Calculated properties

Within r²SCAN, a Zn atom (bonded to 4 O; to 5 O without the defect; 3.49 Å from the defect) at interstitial H (charge +1; as a hydroxyl; nearest metals Zn at 2.2 Å, Zn at 2.5 Å, Zn at 2.5 Å, In at 2.7 Å and Zn at 3.1 Å) in amorphous mixed oxide of indium, gallium and zinc in the atomic proportions 1:1:2 (remark: such values missed their lab check; a learned potential made the glass) is found to have a quadrupole coupling C_Q of ⁶⁷Zn of -24.1 MHz and a field-gradient asymmetry η of 0.79.
Mo-for-B substitution in a suspended h-BN monolayer was studied in rev-vdW-DF2 (remark: depends on the cell's size; not checked against measurements), where its formation energy when neutral (from bcc Mo and α-B) equals 7.02 eV.
the sublimation 1/2 Al2(C5H8N3)2(Me)4(s) → AlC7H14N3(g) (C5H8N3 has SMILES C1CN2CC[N-]C2=N1) (disordered molecular crystal modeled as ordered, space group P-1, 2 formula units in the primitive cell) was studied in r2SCAN+rVV10//rev-vdW-DF2 (remark: the same calculation in rev-vdW-DF2 missed its lab check on differences between like compounds), where its static sublimation energy (no vibrations) equals 215.8 kJ/mol and its sublimation enthalpy at 298 K (estimated as the static energy minus 2RT) equals 210.9 kJ/mol.
Within optB88-vdW//rev-vdW-DF2, the decomposition of the SiH adsorbate to H and Si adatoms on iridium (211) (remark: not checked against measurements) is found to have a reaction energy (each species adsorbed separately) of -0.31 eV.
Within rev-vdW-DF2//r2SCAN+rVV10, the reaction Mo(PhEt)2 → Mo(PhEt)* + PhEt* (Mo(PhEt)2 = bis(ethylbenzene)molybdenum) at a full inhibitor layer of acetylacetone (enol) (bound by Hacac → C5H7O2* + ½ H2; 3.4 per nm²), less one molecule per cell, on bare TiN(100) slab (1.78 nm² periodic slab model) (remark: not checked against measurements; from a constrained structure, not a true saddle) is found to have a transition-state energy (relative to the separated reactants) of 5.11 eV and a shift of the transition-state energy by the inhibitor (inhibited less uninhibited surface, each at its best site) of 4.90 eV.
A Cl atom (bonded to Al, and to Zn of the surface) of intact adsorbed AlCl3 on clean surface of InGaZnO4 in the amorphous phase (surface coverage 0.86 nm⁻²) was studied in HSE06 ΔSCF on r2SCAN+rVV10 geometries (remark: not checked against measurements; one small patch, and a learned potential made the glass), where its core-level Cl 2p3/2 binding-energy shift (relative to Cl bonded to Al in gaseous AlCl3) equals -1.83 eV.
Within transition-state theory on rev-vdW-DF2//r2SCAN+rVV10, the reaction O-H* + AlCl3 → O-AlCl2* + HCl on OH-terminated amorphous SiO2 (4.1 OH nm⁻²) (supercell area 1.45 nm², p_gas = 10 Pa) (remark: this method missed its lab check on sticking probabilities; one patch of a glass that a learned potential made; the adsorbed and transition states count from slightly different forms of the surface; the slab has a lower form) is found to have a log10 of the net rate per site in s⁻¹, ignoring competing reactions (150 °C) of 4.2, a log10 of the net rate per site in s⁻¹, ignoring competing reactions (250 °C) of 4.3, a log10 of the net rate per site in s⁻¹, ignoring competing reactions (350 °C) of 4.3 and a log10 of the net rate per site in s⁻¹, ignoring competing reactions (450 °C) of 4.2.
the reaction SiBr2I* → SiBr2* + I* on Si-terminated TaSi2(10-12) was studied in RPBE//rev-vdW-DF2 (remark: not checked against measurements; the surface itself rearranges), where its reaction energy (each species adsorbed separately) equals -0.16 eV.
Within PBEsol + Boltzmann transport with a constant mean free path, As2Ni4Y (P42/mnm) (geometry optimized at the r²SCAN level) (remark: not checked against measurements) is found to have a transverse orbital magnetoresistance Δρ/ρ (averaged over three axes, with field times mean free path at 100 T nm) of 3.4 %, a transverse orbital magnetoresistance Δρ/ρ (averaged over three axes, with field times mean free path at 1000 T nm) of 59 %, a longitudinal orbital magnetoresistance Δρ/ρ (averaged over three axes, with field times mean free path at 100 T nm) of 1.8 % and a longitudinal orbital magnetoresistance Δρ/ρ (averaged over three axes, with field times mean free path at 1000 T nm) of 25 %.
one Sc atom on free-standing pristine monolayer h-BN was studied in r2SCAN+rVV10 (remark: not checked against measurements; assumes that the spin changes freely), where its barrier to pass through the sheet from where it lands equals 5.22 eV.
The reaction O-H* + SiH3(NSi2H6) → O-SiH3* + disilazane (first ligand exchange) on hydroxylated (-111) surface of monoclinic HfO2, bearing 2.3 terminal and 2.3 bridging OH groups per square nanometre (1.31 nm² simulation cell) was studied in r2SCAN+rVV10 (remark: a more strongly bound state lies off this path; other bonds change too), where its zero-point correction to the activation barrier (from the adsorbed state) equals -0.09 eV.
paired La_Zr and V_O at the 180° DW on (100) in o-ZrO2 (Pca2_1) (with the tetragonal pattern reversed and the polar layers in register, charge +1, defect at (0, 0, 0) and (0.25, -0.25, 0.25) of the non-polar parent's cell, 3-fold O site, one defect per 51 Å² of wall) was studied in LDA on r2SCAN+rVV10 geometries (remark: not checked against measurements; uncorrected for its images' field, which can attract the wall), where its size of its energy difference between the two domains equals 0.005 eV.
Within LAK on r2SCAN geometries, an O atom (bonded to 3 In; 2.98 Å from the defect) at interstitial H (charge -1; as a hydroxyl; nearest metals In at 2.5 Å, In at 2.5 Å, In at 2.8 Å, In at 3.0 Å and In at 3.1 Å) in amorphous In-Ga oxide (In:Ga = 3:1) (remark: such values missed their lab check; a learned potential made the glass; it may ionize in a larger cell; metals trap two of the electrons, and in HSE06 such forms are almost never as stable as charge +1; includes a lasting rearrangement of the glass) is found to have a quadrupole coupling C_Q of ¹⁷O of 4.28 MHz.
Within RPBE on rescaled PBEsol geometries, a surface step running in the [010] direction on the (100) facet with aluminum termination of nickel monoaluminide (Pm-3m) (single-height unreconstructed steps separated by 11.4 Å terraces on (401), edge termination ranked second in stability by PBEsol at the centre of the chemical potential window, lowest coordination number 6 on Al, surplus of 0.5 Al atoms per period with respect to bulk and terraces) (remark: the same calculation in r2SCAN+rVV10 missed its lab check; may include a rearrangement that the flat terrace's cell can't make; the unreconstructed terrace may be unstable against steps) is found to have a step formation energy per period (chemical potentials midway between the pure elements' limits) of 434 meV, a step formation energy per length (chemical potentials midway between the pure elements' limits) of 148.7 meV/Å, a step formation energy per period (Ni-rich, at pure Ni's chemical potential) of 756 meV and a step formation energy per period (Al-rich, at pure Al's chemical potential) of 111 meV.
Within transition-state theory on optB88-vdW//r2SCAN+rVV10, the reaction [C6H6N]* + AlMe3 → Me* + [C6H6N]AlMe2* (AlMe3 = trimethylaluminium) at a full inhibitor layer of aniline (bound by aniline → C6H6N* + ½ H2; 1.9 per nm²) on bare Ru(0001) (1.57 nm² cell, gas at 10 Pa) (remark: not checked against measurements; a higher saddle may lie on the way; from a constrained structure, not a true saddle; with estimated vibrations) is found to have a log10 of the rate constant of the reaction from the adsorbed state in s⁻¹ (250 °C) of 8.7.
Within B3LYP-D4/C-PCM with no outer waters, aqueous [In(C5H7O2)(OH)(H2O)3]⁺ (octahedral, singlet, ligand bound by 2 carbonyl O; ligand, in any protonation state: acetylacetonate) is found to have a shortest bond length from In to the ligand's carbonyl O of 2.139 Å, a longest bond length from In to the ligand's carbonyl O of 2.153 Å, a bond length from In to hydroxide of 2.050 Å, a shortest bond length from In to water of 2.285 Å and a longest bond length from In to water of 2.291 Å.
Mo on Si's site in 3C-SiC (F-43m) (neutral, 2 unpaired electrons, 1e20 defects/cm³) was studied in r2SCAN + T-matrix and Boltzmann transport (remark: this method missed its lab check; leaves out scattering by the defect's spin or reorientation; may not be converged in the phonon mesh), where its lattice thermal conductivity at 300 K (with only the defect's mass change) equals 231 W/(m K) and its lattice thermal conductivity at 300 K (with only the defect's force-constant change) equals 314 W/(m K).
Within r2SCAN-D4//ωB97X-D3(BJ), the gas-phase dissociative electron attachment e⁻ + W(OMe)2 → W(OMe)⁻ + OCH3 (remark: not checked against measurements; a ground state's spin is unsure) is found to have a thermochemical threshold energy at 0 K of 4.12 eV.
Within HSE06+D3(BJ)//r2SCAN+rVV10, a 6-atom Rh cluster on hydroxylated α-Al2O3(0001), with 15.3 bridging OH per nm² (lowest-energy structure found, unreacted with the surface) (remark: the same calculation in r2SCAN+rVV10 missed its lab check; the program warned about an electronic state) is found to have a binding energy per atom against isolated adatoms (positive if bound) of 1.64 eV, a binding energy per atom against free atoms (positive if bound) of 2.69 eV and an energy to split into adsorbed clusters of 4 and 2 atoms of 3.20 eV.
Within ωB97M-V//ωB97X-D3(BJ), the gas-phase dissociative ionization e⁻ + MoCl2(NCMe)2 → MoCl2(NCMe) + MeCN⁺ + 2 e⁻ (NCMe: acetonitrile) (remark: not checked against measurements) is found to have a thermochemical threshold energy at 0 K of 12.65 eV.
Within r2SCAN ΔSCF on r2SCAN+rVV10 geometries, a surface Ni atom (bonded to H and 4 Si, and to Si of the adsorbate; 0.2 Å above the adsorbate-free surface's top heavy atom) beside intact adsorbed SiH2(NMe2)2 on pristine NiSi(010) in the Pnma setting with b as the smallest lattice parameter (surface coverage 0.89 nm⁻²) (remark: its lab check passed, but had no case like this; the thin slab distorts; the surface is metastable, as it has a lower form; its calibration, in a metal, may not carry over) is found to have a core-level Ni 2p3/2 binding energy (from the Fermi level, calibrated to one measured line) of 853.71 eV.
Within r2SCAN+rVV10, polar orthorhombic (Pca21) HfO2 with Gd on 6.25% of the cation sites and compensating vacancies on 1.56% of the O sites ((001) film at -1% biaxial strain, one quasi-random Hf30Gd2O63 cell, single domain, axis 1 the long one and 3 along the polarization as counted from fluorite) (remark: not checked against measurements) is found to have a piezoelectric constant e33 of -1.17 C/m², a piezoelectric constant e31 of -1.04 C/m², a piezoelectric constant e32 of -1.45 C/m², a piezoelectric constant e15 of -0.09 C/m² and a piezoelectric constant e24 of 0.68 C/m².
Al on Si's site next to N on Si's site in diamond cubic Si (Fd-3m) (charge 0, C3v symmetry) was studied in RPBE at r2SCAN's lattice, where its mean distance from N to 3 Si neighbours (for the defect's N, 64-site cell, one k-point) equals 1.990 Å and its bond length Al-N (at the defect, 64-site cell, one k-point) equals 2.121 Å.
polar o-HfO2 with 6.25% of the cations replaced by Sc and 1.56% of the O sites left vacant as compensation (Hf30Sc2O63 SQS (one configuration), (001) film strained biaxially by -3%, collective polarization reversal, o-t-o path) was studied in LDA (remark: not checked against measurements), where its energy of the reversed state relative to the start, with the dopants left in place equals 6.4 meV per formula unit and its spontaneous polarization (half the charge switched along c) equals 60.5 μC/cm².